Relaxed structures from a DFT study of CH2N adsorbed on Si-terminated Mo3Si(110) precovered with 17.7 Si per nm²

They can include metastable forms and reference structures, such as a clean host or a free molecule. Learned potentials proposed many of the starting structures, and made any amorphous part.

A slab (CH2Mo48NSi48), relaxed in rev-vdW-DF2 with the first 32 atoms held:
100
Lattice="11.9807 0 0 -3.9936 11.2955 0 0 0 25" pbc="T T F"
Si 5.99 0 6
Si 9.984 1.412 6
Si 1.997 2.824 6
Si 5.99 4.236 6
Si -1.997 5.648 6
Si 1.997 7.06 6
Si 5.99 8.472 6
Si -1.997 9.884 6
Mo 0.499 0.706 6.865
Mo 3.494 0.706 6.865
Mo -0.499 3.53 6.865
Mo 8.486 3.53 6.865
Mo 4.493 6.354 6.865
Mo 7.488 6.354 6.865
Mo 0.499 9.178 6.865
Mo 3.494 9.178 6.865
Mo 7.987 0.706 7.729
Mo 5.99 2.118 7.729
Mo 3.994 3.53 7.729
Mo 1.997 4.942 7.729
Mo 0 6.354 7.729
Mo -1.997 7.766 7.729
Mo 7.987 9.178 7.729
Mo 5.99 10.589 7.729
Mo 1.498 2.118 8.594
Mo 10.483 2.118 8.594
Mo 6.489 4.942 8.594
Mo 9.485 4.942 8.594
Mo 2.496 7.766 8.594
Mo 5.491 7.766 8.594
Mo -1.498 10.589 8.594
Mo 1.498 10.589 8.594
Si 0.013 0.015 9.441
Si -0.007 4.232 9.447
Si 3.997 9.868 9.443
Si 3.977 1.409 9.457
Si 8.006 2.867 9.463
Si 4.007 5.655 9.473
Si 7.979 7.041 9.485
Si 0.007 8.487 9.455
Mo 6.542 0.787 10.245
Mo 9.448 0.675 10.289
Mo 5.469 3.478 10.308
Mo 2.53 3.582 10.318
Mo 1.475 6.297 10.296
Mo -1.462 6.411 10.292
Mo -2.529 9.127 10.308
Mo 6.527 9.218 10.288
Mo 2.007 9.195 11.116
Mo 1.981 0.699 11.179
Mo 0.018 2.157 11.153
Mo 9.997 3.534 11.19
Mo 7.989 4.942 11.241
Mo 5.996 6.335 11.226
Mo 3.987 7.756 11.197
Mo -0.012 10.613 11.172
Mo -0.442 7.853 12.103
Mo 4.486 10.438 12.135
Mo 7.607 10.701 12.068
Mo 4.38 2.07 12.196
Mo 7.577 2.142 12.225
Mo 0.495 4.87 12.181
Mo 3.534 5.049 12.198
Mo 8.44 7.738 12.238
Si 6.111 0.129 12.575
Si 9.966 1.227 12.722
Si -1.894 5.748 12.651
Si 1.899 7.056 12.698
Si 6.087 8.544 12.668
Si 2 2.869 12.755
Si 5.919 4.084 12.76
Si -2.03 9.782 12.76
Si 0.78 9.609 13.405
Si 3.306 0.377 13.614
Si 0.438 1.144 13.633
Si -0.939 3.208 13.587
Si 8.643 3.833 13.71
Si 7.244 5.916 13.685
Si 4.847 6.54 13.673
Si 3.244 8.947 13.663
Si 2.079 5.23 14.341
Si 8.237 0.568 14.391
Si 5.921 1.989 14.385
Si 3.885 3.54 14.403
Si 8.009 9.555 14.374
Si 5.596 9.896 14.601
Si -1.566 6.489 14.825
Si 2.085 10.879 15.048
Si -0.424 8.481 15.093
Si 0.031 4.546 15.214
Si 1.717 2.527 15.321
Si 8.207 7.357 15.252
Si -1.859 10.429 15.345
Si 6.033 4.266 15.366
Si 2.357 7.39 15.358
Si 4.669 7.839 15.683
N 1.085 8.394 16.081
C 1.526 9.709 16.576
H 0.716 10.199 17.139
H 2.406 9.606 17.231

A slab (CH2Mo48NSi48), relaxed in rev-vdW-DF2 with the first 32 atoms held:
100
Lattice="11.9807 0 0 -3.9936 11.2955 0 0 0 25" pbc="T T F"
Si 5.99 0 6
Si 9.984 1.412 6
Si 1.997 2.824 6
Si 5.99 4.236 6
Si -1.997 5.648 6
Si 1.997 7.06 6
Si 5.99 8.472 6
Si -1.997 9.884 6
Mo 0.499 0.706 6.865
Mo 3.494 0.706 6.865
Mo -0.499 3.53 6.865
Mo 8.486 3.53 6.865
Mo 4.493 6.354 6.865
Mo 7.488 6.354 6.865
Mo 0.499 9.178 6.865
Mo 3.494 9.178 6.865
Mo 7.987 0.706 7.729
Mo 5.99 2.118 7.729
Mo 3.994 3.53 7.729
Mo 1.997 4.942 7.729
Mo 0 6.354 7.729
Mo -1.997 7.766 7.729
Mo 7.987 9.178 7.729
Mo 5.99 10.589 7.729
Mo 1.498 2.118 8.594
Mo 10.483 2.118 8.594
Mo 6.489 4.942 8.594
Mo 9.485 4.942 8.594
Mo 2.496 7.766 8.594
Mo 5.491 7.766 8.594
Mo -1.498 10.589 8.594
Mo 1.498 10.589 8.594
Si 7.976 7.04 9.43
Si 3.984 9.864 9.45
Si 0.005 0.009 9.457
Si 3.978 1.378 9.476
Si 7.988 2.829 9.461
Si -0.007 4.233 9.45
Si 4.005 5.661 9.457
Si -0.006 8.486 9.45
Mo 6.518 0.743 10.315
Mo 9.444 0.664 10.296
Mo 5.463 3.462 10.289
Mo 2.53 3.592 10.289
Mo 1.455 6.322 10.294
Mo -1.481 6.383 10.307
Mo -2.532 9.152 10.294
Mo 6.519 9.217 10.294
Mo 1.983 9.169 11.133
Mo 1.978 0.713 11.214
Mo 0.012 2.132 11.153
Mo 9.988 3.524 11.171
Mo 7.995 4.912 11.186
Mo 5.996 6.344 11.174
Mo 3.989 7.745 11.199
Mo -0.024 10.565 11.251
Mo 8.383 7.653 12.025
Mo 4.428 2.036 12.148
Mo 0.426 4.848 12.124
Mo 3.584 5.053 12.149
Mo -0.509 7.884 12.145
Mo 4.436 10.441 12.1
Mo 7.511 10.712 12.163
Mo 7.574 2.119 12.268
Si 9.959 1.314 12.697
Si 2.057 2.998 12.732
Si 5.949 4.144 12.695
Si 1.834 6.976 12.707
Si 6.084 8.544 12.717
Si 6.022 0.029 12.763
Si -1.884 5.76 12.783
Si -2.163 9.733 12.783
Si 3.217 0.406 13.628
Si 0.722 1.172 13.641
Si -0.851 3.226 13.633
Si 7.467 5.881 13.613
Si 3.168 8.928 13.607
Si 8.775 3.786 13.706
Si 5.011 6.52 13.675
Si 0.715 9.36 13.7
Si 8.169 0.571 14.323
Si 3.898 3.493 14.334
Si 5.988 2.23 14.365
Si 6.048 10.47 14.351
Si 2.782 5.744 14.521
Si -1.349 7.449 14.491
Si 8.334 7.912 14.657
Si 0.721 4.619 14.83
Si -3.452 10.379 14.789
Si 6.014 0.033 15.247
Si 1.879 2.551 15.337
Si 6.056 4.524 15.293
Si 5.953 8.205 15.265
Si 3.519 7.739 15.674
N -0.241 7.048 15.816
Si -0.189 10.469 15.752
C -0.185 5.631 16.211
Si 0.858 8.312 16.329
H -1.203 5.247 16.4
H 0.394 5.508 17.143

A slab (Mo48Si48), relaxed in rev-vdW-DF2 with the first 32 atoms held:
96
Lattice="11.9807 0 0 -3.9936 11.2955 0 0 0 25" pbc="T T F"
Si 5.99 0 6
Si 9.984 1.412 6
Si 1.997 2.824 6
Si 5.99 4.236 6
Si -1.997 5.648 6
Si 1.997 7.06 6
Si 5.99 8.472 6
Si -1.997 9.884 6
Mo 0.499 0.706 6.865
Mo 3.494 0.706 6.865
Mo -0.499 3.53 6.865
Mo 8.486 3.53 6.865
Mo 4.493 6.354 6.865
Mo 7.488 6.354 6.865
Mo 0.499 9.178 6.865
Mo 3.494 9.178 6.865
Mo 7.987 0.706 7.729
Mo 5.99 2.118 7.729
Mo 3.994 3.53 7.729
Mo 1.997 4.942 7.729
Mo 0 6.354 7.729
Mo -1.997 7.766 7.729
Mo 7.987 9.178 7.729
Mo 5.99 10.589 7.729
Mo 1.498 2.118 8.594
Mo 10.483 2.118 8.594
Mo 6.489 4.942 8.594
Mo 9.485 4.942 8.594
Mo 2.496 7.766 8.594
Mo 5.491 7.766 8.594
Mo -1.498 10.589 8.594
Mo 1.498 10.589 8.594
Si -0.01 4.229 9.431
Si 7.979 7.042 9.437
Si 0.008 0.004 9.464
Si 3.975 1.383 9.478
Si 7.987 2.83 9.451
Si 4.003 5.651 9.458
Si 0.001 8.49 9.466
Si 3.981 9.86 9.456
Mo 6.521 0.742 10.298
Mo 9.455 0.66 10.291
Mo 5.465 3.469 10.289
Mo 2.527 3.578 10.297
Mo 1.469 6.318 10.28
Mo -1.468 6.416 10.299
Mo -2.53 9.145 10.306
Mo 6.53 9.212 10.308
Mo 0.003 2.122 11.15
Mo 9.983 3.52 11.139
Mo 1.972 0.705 11.222
Mo 7.984 4.912 11.175
Mo 5.998 6.332 11.178
Mo 3.999 7.732 11.191
Mo 1.977 9.136 11.189
Mo -0.026 10.566 11.239
Mo 0.413 4.828 12.05
Mo 4.413 2.053 12.145
Mo 8.384 7.651 12.062
Mo 4.446 10.456 12.088
Mo 7.584 2.135 12.232
Mo 3.564 5.047 12.159
Mo -0.484 7.806 12.207
Mo 7.524 10.71 12.202
Si 6.056 0.095 12.717
Si 9.955 1.316 12.705
Si 2.026 3.004 12.748
Si 5.921 4.125 12.715
Si -1.941 5.71 12.673
Si 1.84 6.928 12.707
Si 6.082 8.554 12.737
Si -2.108 9.691 12.765
Si 3.2 0.475 13.624
Si -0.855 3.233 13.614
Si 7.349 5.883 13.624
Si 3.205 8.922 13.562
Si 0.697 9.575 13.562
Si 0.679 1.183 13.689
Si 8.739 3.792 13.709
Si 4.899 6.592 13.654
Si 8.13 0.539 14.316
Si 5.944 2.163 14.357
Si 3.85 3.551 14.368
Si 6.061 10.47 14.359
Si 2.688 5.756 14.599
Si 8.357 7.784 14.735
Si 0.432 4.859 14.778
Si -1.382 6.674 14.777
Si -3.302 10.279 14.761
Si 1.973 11.218 15.239
Si 1.69 2.742 15.335
Si 6.034 4.427 15.313
Si 5.95 8.197 15.264
Si 0.375 8.118 15.354
Si 3.473 7.817 15.676
Si -0.387 10.554 15.697
